| Compound | Symmetry | Theory | Remark | Spin magnetic moment μ_S on the holmium atom [Bohr magnetons] | experiment |
|---|---|---|---|---|---|
| hcp Ho | P63/mmc | OFR2 | 4f moments left out | 0.00 | ordered moment = 10 μB (hcp, for Ho, approximate) |